Q: What does HSE06 give for F on O's site next to Si on Hf's site in monoclinic HfO2 (P21/c) (charge 0, spin 1/2, on the O site with 3 Hf at a mean 2.08 Å, about C1 symmetry, nucleus: O with 3 Hf at 2.09 to 2.16 Å, 2.49 Å from the atom with the most spin) (remark: the sign means little, as η is near 1)?
A: The ¹⁷O quadrupolar coupling constant CQ is 0.47 MHz and the nuclear quadrupole coupling asymmetry η is 0.97.